formula & space group & system & method & lower vibrational energy ħω of I perpendicular to the migration path (host atoms fixed) [meV] & energy ħω of the higher of the two I modes transverse to the diffusion path (frozen lattice) [meV] \\
\hline
Mo & Im-3m & I migration by the interstitial mechanism, at the highest saddle for diffusion in three dimensions, I next to 8 Mo, host Mo displaced off the lattice sites & DFT-r2SCAN & 25 & 32 \\